CaLaPd (I4mm) / GGA-PBEsol / B0: 35 GPa
YCu4Zn2 (I4/mmm) / HSE / B0: 96 GPa
Cu2SbPS8 (C2) / PET-OMAD-S+D3(BJ) (machine-learned potential) / B0: 23 GPa
PdPtS2 (I4_122) / r²SCAN / B0: 127 GPa
ZrTiAg (P4/nmm) / HSE / B0: 110 GPa
MgZn4S3Te2 (I-4m2) / PET-OMat-S (machine-learned potential) / B0: 53 GPa
ScIn2Al (I-4m2) / GGA-PBEsol / B0: 74 GPa
VW3N4 (Amm2) / GGA-PBEsol / B0: 393 GPa
Au4Pb4Bi3Sb (P-43m) / HSE / B0: 64 GPa
MgLaNiSi2 (I-4m2) / MACE-MPA-0 (machine-learned potential) / B0: 96 GPa
Ag2CdSiSe2Te2 (C2) / r²SCAN / B0: 46 GPa
ZnSiN2 (R3m) / GGA-PBEsol / B0: 185 GPa
Pd5Co (P4/mmm) / PET-OMat-S (machine-learned potential) (remark: not the ground state) / B0: 156 GPa
KInO2 (P6_3/mmc) / N12 / B0: 96 GPa
CsScCdBr6 (P312) / PET-MAD-S 1.6 (machine-learned potential) / B0: 17 GPa
Sn3Si2Ge4C3 (Cm) / SevenNet-l3i5 (machine-learned potential) / B0: 88 GPa
Al4P2AsSb (P3m1) / GGA-PBEsol / B0: 72 GPa
CaPdNiP2 (I-4m2) / GGA-PBEsol / B0: 129 GPa
Nb3Mo4Cu (I4/mmm) / MACE-MPA-0 (machine-learned potential) / B0: 215 GPa
TiCuB (P-3m1) / GGA-PBEsol / B0: 164 GPa
ZrV3In2C2 (P3m1) / GGA-PBEsol / B0: 147 GPa
Zn4SSe2Te (R3m) / Stillinger-Weber (force field) / B0: 88 GPa
In3AlGa2Sb6 (P31m) / PET-MAD-S 1.6 (machine-learned potential) / B0: 45 GPa
RuCuAl2 (Cmme) / PET-OMat-S (machine-learned potential) / B0: 159 GPa